Calculated properties

Crystal	Case	Functional	Remark	Result
m-hafnium dioxide	pair made of a hafnium-site vacancy and an oxygen-site vacancy, charge -2, on the O site with 3 Hf at 2.04 to 2.14 Å, atom: O with 2 Hf at 1.93 to 2.00 Å, 2.1 Å from the defect	PBEsol ΔSCF on r2SCAN geometries	such values missed their lab check	O 1s binding energy shift with respect to the corresponding site in the pristine bulk -1.42 eV; O 1s XPS chemical shift vs. the mean of all oxygen sites in the defect-free crystal -1.66 eV
α-gallium mononitride	pair made of substitutional iron on the gallium site and a gallium-site vacancy, charge -3, spin 5/2, about C1 symmetry, nucleus: Ga with 4 N at 1.92 to 1.96 Å, 3.2 Å from the atom with the most spin, the higher in isotropic coupling's size of 2 such	HSE06	the isotropic part lacks core polarization	gallium-69 hyperfine parameter along the principal axis of weakest coupling 6.36 MHz; ⁶⁹Ga principal hyperfine coupling constant (second largest in magnitude) 7.21 MHz; gallium-69 hyperfine parameter along the principal axis of strongest coupling 9.07 MHz
amorphous SiO2 surface with an OH density of 4.1 nm⁻²	reaction O-H* + SiH3(nBu) → O-SiH2(nBu)* + H2 (SiH3(nBu) = butylsilane), 1.45 nm² slab cell, gas phase at 10 Pa	transition-state theory on HSE06-D3(BJ)//r2SCAN+rVV10	r2SCAN+rVV10 missed its lab check on sticking probabilities; one patch of a glass that a learned potential made; the slab has a lower form	Arrhenius activation energy referenced to the adsorbed state at 250 °C 1.46 eV; log10 of the rate constant from the adsorbed state in s⁻¹ at 250 °C -2.9; log10 of the rate constant of the reverse reaction in s⁻¹ at 250 °C -12.0; log10 γ (γ = reaction probability per collision) at 250 °C -13.2
Cu2O(100) with 5.6 bridging OH per nm² (a model of copper's native oxide)	MoCl5 adsorbed on a full inhibitor layer of acetylacetone (enol) (bound by Hacac + OH* → C5H7O2* + H2O; 2.8 per nm²), less one molecule per cell,, 1.43 nm² cell	r2SCAN+rVV10	-	closest Cl···Cu contact, Cl of the molecule to Cu of the surface 2.58 angstrom; closest Mo···O contact, Mo of the molecule to O of the surface 2.22 angstrom; height of the precursor Mo atom above the topmost heavy atom of the undisturbed layer -1.1 angstrom; q_Bader of the adsorbed molecule -1.01 e
gaseous AlMe(iBu)	name: isobutyl(methyl)aluminium	ωB97M-V without VV10//ωB97X-D3(BJ)	not checked against measurements	isotropic static electronic polarizability 15.8 Å³
VOCl + Cl channel of gas-phase VOCl2 dissociation	-	B2GP-PLYP-D3(BJ)//ωB97X-D3(BJ)	not checked against measurements	energy required to break the bond at T = 0 K 4.27 eV
Si(100) (2×1) reconstructed surface with every dimer atom capped by one Cl	reaction Cl* + BuSH → SBu* + HCl (BuSH = butanethiol), 1.18 nm² slab cell, gas phase at 10 Pa	transition-state theory on optB88-vdW//r2SCAN+rVV10	r2SCAN+rVV10 missed its lab check on sticking probabilities; the saddle covers only part of the step	Arrhenius activation energy referenced to the adsorbed state at 250 °C 0.67 eV; log10 of the rate constant from the adsorbed state in s⁻¹ at 250 °C 4.4; log10 of the rate constant of the reverse reaction in s⁻¹ at 250 °C 10.4; log10 γ (γ = reaction probability per collision) at 250 °C -8.6
the reaction CHCHCCO* → C2H2* + CCO* on Cu(111)	-	r2SCAN+rVV10//rev-vdW-DF2	the same calculation in rev-vdW-DF2 missed its lab check	activation barrier relative to the adsorbed reactant 1.23 eV